Calculated properties

cubic yttria, complex of a calcium-for-yttrium substitution and a fluorine-for-oxygen substitution, charge -1, spin 1/2, on the Y site with 6 O at a mean 2.28 Å, about C1 symmetry, nucleus: Y with 6 O at 2.24 to 2.38 Å, 3.82 Å from the atom with the most spin | r2SCAN on HSE06 geometries (remark: hardly checked against measurements for such a metal; the orbital term is left out, and may be large; the isotropic part lacks core polarization) | isotropic part of the ⁸⁹Y hyperfine tensor: -21.4 MHz | anisotropic ⁸⁹Y hyperfine parameter b (A∥ = a + 2b): -2.93 MHz